Q: What does PBE0-D3(BJ)/SMD//B3LYP-D4 with no outer waters give for the aqueous conversion of [Cu(C2H3O2)2(H2O)3] (square pyramidal, doublet, ligand bound by 2 carboxyl O) to [Cu(C2H3O2)2(H2O)2] (square pyramidal, doublet, ligand bound by 3 carboxyl O) (balanced by liquid water; ligand, in any protonation state: acetate) (remark: not checked against measurements)?
A: The Gibbs energy change under standard-state conditions at 25 °C is -1.0 kJ/mol.

Q: What does r2SCAN ΔSCF give for a Ga atom (neighbours O at 1.83, 1.86 and 1.89 Å; H at 1.58 Å; nearest metal Ga at 2.90 Å; 1.58 Å from the defect) at an O vacancy holding two H (charge +2; as one H on metal and a hydroxyl; the missing O was bonded to 1 In and 2 Ga; nearest metals Ga at 1.6 Å, In at 2.1 Å, Ga at 2.7 Å, Ga at 3.0 Å and In at 3.2 Å) in amorphous In-Ga oxide (In:Ga = 1:1) (remark: not checked against measurements; a learned potential made the glass; without the cell's charged background, about 0.2 eV higher per unit of positive charge)?
A: The Ga 2p XPS binding energy shift vs. the mean over Ga atoms in the defect-free film is 0.17 eV.

Task: estimate the HSE06 on r2SCAN geometries result for an O atom (bonded to 2 In and 1 Ga; 3.16 Å from the defect) (the lower in coupling of 2 such) at interstitial H (charge +1; as a hydroxyl; nearest metals In at 2.7 Å, In at 2.8 Å, In at 2.9 Å, In at 2.9 Å and In at 3.0 Å) in amorphous In-Ga-Zn-O (In:Ga:Zn = 2:3:1) (remark: such values missed their lab check; a learned potential made the glass).
Answer: ¹⁷O quadrupolar coupling constant C_Q 5.64 MHz

Q: What does r2SCAN give for an O atom (bonded to 1 In, 1 Ga and 1 Zn at 1.86 to 2.11 Å) in low-density amorphous structure of InGaZnO$_4$ at 5.53 grams per cubic centimetre (defect-free, quenched sample 7) (remark: such values missed their lab check; a learned potential made the glass)?
A: The ¹⁷O quadrupolar coupling constant C_Q is 4.39 MHz and the electric-field-gradient (EFG) asymmetry η is 0.67.

Q: What does r2SCAN+rVV10 give for monoclinic P21/c Hf$_{0.5}$Zr$_{0.5}$O$_2$ doped with 6.25% Sn on the cation sites (stress-free, one quasi-random Hf15Zr15Sn2O64 cell)?
A: The ε$_r$^S (static, mean) is 18.3, the lowest principal clamped static permittivity ε^S is 15.0, the intermediate principal value of the clamped static dielectric tensor is 19.1 and the maximum principal value of the clamped static dielectric tensor (constant strain) is 20.8.

Task: estimate the one-shot HSE06 on r2SCAN+rVV10 orbitals and geometries result for a free-standing (111) film of 5 cation layers cut from polar orthorhombic (Pca21) ZrO2 (polar axis c, at -3% biaxial strain, with 1 × (OH⁻ added on the positive face and H⁺ added on the negative face) per 43 Å² cell) (remark: not checked against measurements; sensitive to the arrangement of H; the k-mesh can miss a band edge).
Answer: ionisation energy of the positively polarised face 7.24 eV, ionization potential of the negatively polarized surface 7.32 eV, EA (positive polar face) 1.75 eV, E$_{ea}$ (negatively polarised face) 1.83 eV and calculated E$_{gap}$ (counting any surface states) 5.49 eV

Q: What does transition-state theory on optB88-vdW//r2SCAN+rVV10 give for tetrakis(dimethylamido)molybdenum adsorbed on a full inhibitor layer of butanethiol (bound by BuSH → C4H9S* + ½ H2; 5.9 per nm²) on pristine Mo(110) (1.54 nm² cell, gas at 10 Pa) (remark: not checked against measurements; with estimated vibrations)?
A: The log10 θ$_{eq}$ of the intact molecule at 250 °C, neglecting reactions is -9.3.

Task: estimate the r2SCAN+rVV10 result for O on Sb's site in free-standing monolayer antimonene (buckled honeycomb) (remark: depends on the cell's size; not checked against measurements).
Answer: E$_{form}$ (neutral, O$_2$(g) and Sb(s) reservoirs) -0.63 eV and formation energy when neutral (with Sb from the monolayer itself and the rest from the elements) -0.44 eV